Simulation summary

[DFT (PBE)] Al3GaP4 in P-43m: volume = 20.8 Å³ per atom
[MACE-MPA-0+D3(BJ) (machine-learned potential)] InGaTe2 in R3m: bulk modulus = 27 GPa
[PBE+D3(BJ)] RbGeBrI2 in Cm, uniaxial [001] strain of +2.4%: hole mass (harmonic mean over directions) = 0.147 m_e
[DFT (PBEsol)] Al3B5N8 in Cm, uniaxial [100] strain of +1%: energy relative to the unstrained cell = 1.146 meV/atom, uniaxial stress, positive in tension = 4.957 GPa